DFT results

Compound, Space group, Case, Functional, Remark, Result, measured
CdIr2Sn2, #164, -, MACE-MPA-0 (machine-learned potential), -, lowest Γ-point phonon frequency excluding acoustic modes (imaginary reported as negative) 74.40 cm^-1, -
BaLaCuO4, #107, "biaxially strained by +3% in the (001) plane, cell otherwise fixed", MACE-MPA-0 (machine-learned potential), -, lowest Γ-point phonon frequency excluding acoustic modes (imaginary reported as negative) 60.02 cm^-1, -
Mo2PtAu, #65, -, MACE-MPA-0 (machine-learned potential), -, lowest Γ-point phonon frequency excluding acoustic modes (imaginary reported as negative) -57.71 cm^-1, -
MgBeZn2O4, #156, -, DFT (PBEsol), -, lowest Γ-point phonon frequency excluding acoustic modes (imaginary reported as negative) 70.34 cm^-1; mean high-frequency relative permittivity 3.861; isotropically averaged refractive index n(λ → ∞) 1.965; birefringence Δn (n_e − n_o) 0.006, -
Li6S2Se, #139, -, DFT-LDA, -, lowest Γ-point phonon frequency excluding acoustic modes (imaginary reported as negative) 117.2 cm^-1, -
LaGaSi2, #164, -, PET-MAD-S 1.6 (machine-learned potential), -, lowest Γ-point phonon frequency excluding acoustic modes (imaginary reported as negative) 29.25 cm^-1, -
Li3AuSe2, #167, -, MACE-MPA-0 (machine-learned potential), -, lowest Γ-point phonon frequency excluding acoustic modes (imaginary reported as negative) 49.74 cm^-1, -
eta-AuSn4, Ccce, "+1.6% uniaxial strain along [100], other dimensions held", PET-OMAD-S (machine-learned potential), -, lowest Γ-point phonon frequency excluding acoustic modes (imaginary reported as negative) 34.20 cm^-1, -
ordered Ge0.1Si0.9, #82, -, DFT (PBEsol), -, "lowest Γ-point phonon frequency excluding acoustic modes (imaginary reported as negative) 146.6 cm^-1; mean high-frequency relative permittivity 13.66; directionally averaged lattice thermal conductivity κ_L at 300 K 44.97 W/m·K; κ_ph(300 K) perpendicular to the c axis 44.84 W/m·K; κ_L along the c axis at 300 K 45.23 W/m·K; isotopically pure lattice thermal conductivity κ_pure at 300 K, averaged over x, y and z 48.19 W/m·K", "Ge0.1Si0.9 (alloy, Fd-3m): thermal conductivity = 10 W/(m K) (323 K, approximate value, thin film)"
TiAgCu4, F-43m, +3% shear strain between [001] and [110], EAM (force field), -, lowest Γ-point phonon frequency excluding acoustic modes (imaginary reported as negative) 52.15 cm^-1, -
ordered K1.5Na0.5Mo0.5W0.5O4, #156, uniaxial [11-20] strain of +0.5%, MACE-MPA-0 (machine-learned potential), "doubtful: the cells may differ in a second way, such as a distortion that only some of them made, so their differences needn't come from the stated change", lowest Γ-point phonon frequency excluding acoustic modes (imaginary reported as negative) 25.69 cm^-1, -
Sn3CdO4, #38, in the Sn3ZnO4 lattice, rVV10, -, lowest Γ-point phonon frequency excluding acoustic modes (imaginary reported as negative) 64.37 cm^-1, -
MgPtCu2, #123, -, DFT-LDA, -, lowest Γ-point phonon frequency excluding acoustic modes (imaginary reported as negative) 154.9 cm^-1, -
FeGa2Si, P63/mmc, on the lattice of FeAl2Si, HSE06 hybrid DFT, -, lowest Γ-point phonon frequency excluding acoustic modes (imaginary reported as negative) 103.1 cm^-1, -
PdPtH6, R-3, -, PET-MAD-S 1.6 (machine-learned potential), -, lowest Γ-point phonon frequency excluding acoustic modes (imaginary reported as negative) 68.62 cm^-1, -
MoAs, P4/nmm, -, r2SCAN meta-GGA, -, lowest Γ-point phonon frequency excluding acoustic modes (imaginary reported as negative) 129.0 cm^-1; ρ_ph(300 K) in the ab plane 19.71 μΩ cm; phonon resistivity ρ_ph parallel to c at T = 300 K 27.92 μΩ cm; λ 0.606; electron mean free path at 300 K 4.657 nm, -
Na2SnTeO6, #146, "uniaxial [0001] strain of +2%, laterally clamped", DFT (PBEsol), -, lowest Γ-point phonon frequency excluding acoustic modes (imaginary reported as negative) 134.3 cm^-1; mean high-frequency relative permittivity 3.317; isotropically averaged refractive index n(λ → ∞) 1.821; birefringence Δn (n_e − n_o) -0.230, -
SrCu4P2, #166, -, PET-OMat-S (machine-learned potential), -, lowest Γ-point phonon frequency excluding acoustic modes (imaginary reported as negative) 78.52 cm^-1, -
Rh7Ga, #225, "uniaxial [001] strain of +2.4%, laterally clamped", DFT (PBEsol), -, lowest Γ-point phonon frequency excluding acoustic modes (imaginary reported as negative) 106.4 cm^-1, -
ZrNbMo4, #164, in the WNbMo4 lattice, HSE06 hybrid DFT, -, lowest Γ-point phonon frequency excluding acoustic modes (imaginary reported as negative) 177.1 cm^-1, -
Sr2SnO2SeS, #8, (100) in-plane biaxial strain of +1%, r2SCAN meta-GGA, -, lowest Γ-point phonon frequency excluding acoustic modes (imaginary reported as negative) 76.67 cm^-1; mean high-frequency relative permittivity 4.960; isotropically averaged refractive index n(λ → ∞) 2.227, -
Lu2WO6, #121, -, DFT (PBEsol), -, lowest Γ-point phonon frequency excluding acoustic modes (imaginary reported as negative) 66.30 cm^-1, -
Ti4BO, #10, -, MACE-MPA-0 (machine-learned potential), -, lowest Γ-point phonon frequency excluding acoustic modes (imaginary reported as negative) 144.1 cm^-1, -
anti-CdI2-type Ti2O, -, uniaxial [1-100] strain of -1%, HSE06 hybrid DFT, -, lowest Γ-point phonon frequency excluding acoustic modes (imaginary reported as negative) 181.1 cm^-1, -